cubic ordered Sn0.5Ge0.5 [F-43m] ((110)-plane biaxial strain: -0.75%) was studied in GFN1-xTB (tight binding), where its energy relative to the unstrained cell equals 0.776 meV/atom and its mean in-plane stress, positive in tension equals -0.643 GPa.